Computed values

Within B2GP-PLYP-D3(BJ)//ωB97X-D3(BJ), dissociative electron attachment to gas-phase SnCl3(NC4H8) yielding Cl⁻ and SnCl2(NC4H8) (ligand: pyrrolidino) (remark: not checked against measurements) is found to have a thermochemical reaction threshold ΔE(0 K) of -0.39 eV.

the gas-phase dissociative ionization e⁻ + IrCp(CO)(OH2) → Ir(CO)(OH2)⁺ + Cp + 2 e⁻ was studied in r²SCAN-D4//ωB97X-D3(BJ) (remark: not checked against measurements), where its thermochemical reaction threshold ΔE(0 K) equals 10.56 eV.